Computed values

With DD-r2SCANH, we obtain for Ir substituting for Si in akimotoite (MgSiO3) (space group R-3) (1 in 14) (remark: doubtful) a calculated maximum bandgap in the neighbourhood of the Fermi energy of 3.682 eV. In experiments on undoped MgSiO3 (enstatite, Pbca), the band gap is 8.8 eV (300 K, normal-incidence specular reflectance). With r2SCAN+rVV10, we obtain for the point defect Te_Cl in Rb2KRhCl6 (space group #164) (1 in every 18 substituted) (remark: doubtful) a calculated maximum bandgap in the neighbourhood of the Fermi energy of 0.690 eV. With DFT-HSE06, we obtain for a neutral Rb vacancy in RbCrI3 (space group P-1) (30-atom cell) a calculated maximum bandgap in the neighbourhood of the Fermi energy of 0.608 eV, a net spin magnetic moment per cell of 23 Bohr magnetons and a max. atomic spin moment ms of 3.683 Bohr magnetons. Calculations on CaAsSe3 (space group #1) with RS-DDH yield a calculated maximum bandgap in the neighbourhood of the Fermi energy of 1.917 eV and a calculated occupied-unoccupied gap of 1.917 eV. With HISS, we obtain for CdIn2Se4 (space group #121) a calculated maximum bandgap in the neighbourhood of the Fermi energy of 2.058 eV and a calculated occupied-unoccupied gap of 2.058 eV. In experiments on CdIn2Se4 (phase not stated), the band gap is 1.55 eV (298 K). Calculations on the neutral point defect H_i in GeSi13 (space group #146) (28-site supercell) with DFT-PBEsol yield a calculated maximum bandgap in the neighbourhood of the Fermi energy of 0.370 eV and a calculated occupied-unoccupied gap of 0.000 eV. Calculations on the neutral point defect Va_S in Ca3STe2 (space group #194) (36-site supercell) with DFT-HSE06 yield a calculated maximum bandgap in the neighbourhood of the Fermi energy of 1.370 eV and a calculated occupied-unoccupied gap of 0.867 eV. With DFT-HSE06, we obtain for the point defect Ge_W in monoclinic ZnWO4 (1 in every 4 substituted) (remark: doubtful) a calculated maximum bandgap in the neighbourhood of the Fermi energy of 2.151 eV. With DFT-HSE06, we obtain for Au substituting for Ag in NaAg3S2 (space group Fd-3m) (1 in 12) a calculated maximum bandgap in the neighbourhood of the Fermi energy of 1.813 eV and a calculated occupied-unoccupied gap of 1.813 eV. Calculations on the point defect Hg_Zn (site 3 of 3) in Cd3Zn3S4Te2 (space group #156) (1 in every 12 substituted) with DFT-HSE06 yield a calculated maximum bandgap in the neighbourhood of the Fermi energy of 1.050 eV and a calculated occupied-unoccupied gap of 1.050 eV. Calculations on Au substituting for Hg in HgGa2S2Se2 (space group C2) (1 in 5) with r2SCAN+D4 yield a calculated maximum bandgap in the neighbourhood of the Fermi energy of 0.951 eV and a calculated occupied-unoccupied gap of 0.026 eV. Calculations on ordered CdS0.25Se0.75 (space group #156) with DD-r2SCANH yield a calculated maximum bandgap in the neighbourhood of the Fermi energy of 2.015 eV and a calculated occupied-unoccupied gap of 2.015 eV.